Computed values

r2SCAN meta-GGA predicts that hexagonal CoHfIn (P-62m, No. 189) has a volume of 17.3 Å³ per atom.